ordered Y2Sc0.5In0.5N3 (Cm) by DFT (LDA) (remark: doubtful: it includes the strain energy of another functional's geometry) -> energy of mixing from Sc5InN6 and Y5InN6 in the C2/m structure 27.58 meV/atom